With TASK on r2SCAN+rVV10 geometries, we obtain for a short-circuited W(110)/Hf0.5Zr0.5O2(001)/W(110) capacitor with a polar Pca2_1 film (8 cation planes thick, ordered alloy, bcc W strained to fit the film, abrupt single-domain model, polarization counted from cubic fluorite, with Ti in place of the metal of the electrode's first plane at its top interface, polarized toward the top interface) (remark: not checked against measurements; a band edge is near the Fermi level in r2SCAN+rVV10, so carriers may spill into the film; electrons in the film probably pin an interface's barrier) a ΔΦBn at the top interface vs. the unmodified interface of -2.10 eV. With RPBE on r2SCAN+rVV10 geometries, we obtain for a short-circuited Pt(111)/wurtzite Al0.67Sc0.33N(0001)/Pt(111) capacitor (8 cation planes thick, ordered alloy with zigzag chains of the rarer cation, fcc Pt strained to fit the film, abrupt single-domain model, with Mo in place of the metal of the electrode's first plane at its top interface, polarized away from the top interface) (remark: not checked against measurements; an electrode reconstructed) a ΔΦBn at the top interface vs. the unmodified interface of -0.98 eV. With LDA on r2SCAN+rVV10 geometries, we obtain for a short-circuited TiN(111)/Hf0.5Zr0.5O2(001)/TiN(111) capacitor with a polar Pca2_1 film and Ti-terminated electrodes (8 cation planes thick, ordered alloy, rock-salt TiN strained to fit the film, abrupt single-domain model, polarization counted from cubic fluorite, with Mo in place of the metal of the electrode's first plane at its top interface, polarized away from the top interface) (remark: not checked against measurements; the film became distorted at an interface; the reference film became distorted at an interface) a ΔΦBn at the top interface vs. the unmodified interface of 0.34 eV.